compound & functional & best power factor with electrons, as a mean over directions, by a model fitted to full matrix elements [μW/(cm K²)] \\
\hline
6H-PbI$_{2}$ & a model fitted to full electron-phonon transport (PBEsol, on bands fitted to HSE06's, with spin-orbit coupling) & 3.3 \\